Computed values

interstitial C at the asymmetric 53° grain boundary (12 -10 -2 3)/(-4 -6 10 13) in hcp Ru, site ranked 37 of 123 from the most stable by a learned potential, 0.77 solute atoms per nm² by r2SCAN (remark: not checked against measurements) → energy of segregation from the most favorable bulk Ru site (negative for exothermic segregation) -0.74 eV